DFT results

Q: What does r²SCAN+D3(BJ)-ATM give for the point defect S_W[0] in S₃SeVW (P3m1) (24-atom simulation cell, with respect to the elemental phases) (remark: doubtful: it includes the strain energy of another functional's geometry)?
A: The formation energy E_f is 6.81 eV.

Q: What does PBE+D3(BJ) give for a neutral As vacancy (next to 2 Ga and 2 In) in In2Ga3Al2As7 (P1) (28-atom cell, from the pure elements) (remark: doubtful: it includes the strain energy of another functional's geometry)?
A: The formation energy E_f is 2.44 eV.

Task: estimate the PET-OMAD-S (machine-learned potential) result for the point defect v_Nb[0] in NbReSi₄ (C2/m) (36-atom simulation cell, with respect to the elemental phases).
Answer: formation energy E_f 3.76 eV

Task: estimate the PET-OMat-S (machine-learned potential) result for the point defect Hᵢ[0] in NiSeTe (P3m1) (27-atom simulation cell, with respect to the elemental phases) (remark: doubtful: it includes the strain energy of another functional's geometry).
Answer: formation energy E_f 0.75 eV

Q: What does LDA give for the point defect v_I[0] in BiSeI (bismuth selenoiodide) (Pnma) (24-atom simulation cell, with respect to the elemental phases) (remark: doubtful: it includes the strain energy of another functional's geometry)?
A: The formation energy E_f is 2.53 eV.

Task: estimate the GGA-PBEsol result for the point defect v_Ni[0] (site 1 of 6) in ordered PtNi₃Ge₀.₅Si₁.₅ (Pm) (24-atom simulation cell, with respect to the elemental phases).
Answer: formation energy E_f 0.96 eV

Task: estimate the SevenNet-l3i5+D3(BJ) (machine-learned potential) result for the point defect P_Sb[0] in Al₃AsPSb (Cm) (36-atom simulation cell, with respect to the elemental phases).
Answer: formation energy E_f -1.00 eV

Q: What does SevenNet-l3i5 (machine-learned potential) give for a neutral Se vacancy in NbMoS2Se2 (P-6m2) (24-atom cell, from the pure elements) (remark: doubtful: it includes the strain energy of another functional's geometry)?
A: The formation energy E_f is 2.22 eV.

Q: What does GGA-PBEsol give for a neutral Rh-on-Ru antisite in RuRhAl2 (P4/mmm) (32-atom cell, from the pure elements)?
A: The formation energy E_f is -1.11 eV.

Q: What does GGA-PBE give for a neutral Al vacancy (site 2 of 6) in Al6N5P (Cm) (36-atom cell, from the pure elements)?
A: The formation energy E_f is 1.91 eV.

Task: estimate the revTPSS result for the point defect v_W[0] in omega-tungsten diboride (48-atom simulation cell, B-rich chemical potentials) (remark: doubtful: it includes the strain energy of another functional's geometry).
Answer: formation energy E_f 1.60 eV

Q: What does optB88-vdW give for the point defect Ti_Hf[0] in Hf₂Se₆Ti (C2/m) (27-atom simulation cell, with respect to the elemental phases) (remark: doubtful: it includes the strain energy of another functional's geometry)?
A: The formation energy E_f is 0.77 eV.

Q: What does r²SCAN give for the point defect Va_S[0] (site 2 of 5) in ordered WVS₂.₅Te₁.₅ (Cm) (24-atom simulation cell, with respect to the elemental phases) (remark: doubtful: it includes the strain energy of another functional's geometry)?
A: The formation energy E_f is 3.08 eV.

Q: What does LDA give for the point defect v_Si[0] (site 4 of 7) in ordered TaWGe₀.₅Si₃.₅ (Imm2) (24-atom simulation cell, with respect to the elemental phases) (remark: doubtful: it includes the strain energy of another functional's geometry)?
A: The formation energy E_f is 3.45 eV.

Task: estimate the MACE-MPA-0 (machine-learned potential) result for the point defect v_O[0] (next to 3 Al and 1 Ga) in beta-AlGaO₃ (30-atom simulation cell, with respect to the elemental phases).
Answer: formation energy E_f 5.90 eV

Q: What does GGA-PBE give for the point defect As_Sb[0] in AsGa₃Sb₂ (I4̄m2) (30-atom simulation cell, with respect to the elemental phases) (remark: doubtful: it includes the strain energy of another functional's geometry)?
A: The formation energy E_f is -0.59 eV.

Q: What does GGA-PBEsol give for a neutral Mn-on-Rh antisite in LiMnRhO4 (Imma) (28-atom cell, from the pure elements)?
A: The formation energy E_f is -2.29 eV.

Task: estimate the rev-vdW-DF2 result for the point defect v_Mo[0] in 2H-molybdenum diselenide (P6₃/mmc) (24-atom simulation cell, Mo-rich chemical potentials).
Answer: formation energy E_f 5.07 eV

Task: estimate the SevenNet-0 (machine-learned potential) result for the point defect v_O[0] (next to 2 Zr) in ordered Hf₀.₅Zr₀.₅O₂ (P4̄m2) (24-atom simulation cell, with respect to the elemental phases).
Answer: formation energy E_f 6.19 eV

Task: estimate the PET-OMat-S (machine-learned potential) result for the point defect v_Nb[0] in A15 niobium-germanium (32-atom simulation cell, Nb-rich chemical potentials).
Answer: formation energy E_f 1.92 eV

Q: What does MACE-MPA-0 (machine-learned potential) give for a neutral Zr-on-Hf antisite in HfZrCN (R3m) (28-atom cell, from the pure elements)?
A: The formation energy E_f is 0.23 eV.

Task: estimate the r²SCAN+SOC result for the point defect Gaᵢ[0] in Al₅As₃GaNP₂ (Cm) (36-atom simulation cell, with respect to the elemental phases) (remark: doubtful: it includes the strain energy of another functional's geometry).
Answer: formation energy E_f 1.57 eV

Q: What does optB88-vdW give for the point defect Pt_Al[0] (10-fold site) in Al₄CuPt (R3̄m) (24-atom simulation cell, with respect to the elemental phases) (remark: doubtful: it includes the strain energy of another functional's geometry)?
A: The formation energy E_f is -0.17 eV.

Q: What does GGA-PBEsol give for the point defect v_Mn[0] in NaMnO₂ (sodium manganese dioxide) (P1̄) (32-atom simulation cell, with respect to the elemental phases) (remark: doubtful)?
A: The formation energy E_f is 3.14 eV.

Task: estimate the GGA-PBE result for the point defect v_F[0] in InF₃ (indium fluoride) (R3̄c) (32-atom simulation cell, In-rich chemical potentials).
Answer: formation energy E_f 1.30 eV

Task: estimate the PBE+D3(BJ) result for the point defect v_Se[0] in SSeSn (P2₁/m) (24-atom supercell under +1.6% (100) biaxial strain ({0001} of the parent hexagonal lattice), pure-element chemical potentials).
Answer: formation energy E_f 1.45 eV

Task: estimate the MACE-MPA-0 (machine-learned potential) result for a neutral Sn interstitial in SnSi3 (C2) (32-atom cell, Si-rich).
Answer: formation energy E_f 0.69 eV

Task: estimate the GGA-PBE result for the point defect v_Al[0] in AlCScTe (R3m) (28-atom simulation cell, with respect to the elemental phases) (remark: doubtful: it includes the strain energy of another functional's geometry).
Answer: formation energy E_f 3.12 eV

Q: What does PBE+D3 give for a neutral N vacancy (site 4 of 6) in In2AlN3 (Cm) (24-atom cell, from the pure elements) (remark: doubtful: it includes the strain energy of another functional's geometry)?
A: The formation energy E_f is 1.20 eV.

Q: What does PBE+D3(BJ) give for the point defect v_S[0] (site 3 of 3) in ordered MoS₁.₅Se₀.₅ (Pmn2₁) (24-atom simulation cell, with respect to the elemental phases)?
A: The formation energy E_f is 3.43 eV.

Q: What does r²SCAN give for the point defect v_C[0] in C₂FSc₃ (P3̄m1) (24-atom simulation cell, with respect to the elemental phases)?
A: The formation energy E_f is 2.26 eV.

Q: What does GGA-PBEsol give for the point defect v_O[0] (next to 3 Al) in AlInMgO₄ (R3m) (28-atom simulation cell, with respect to the elemental phases)?
A: The formation energy E_f is 6.28 eV.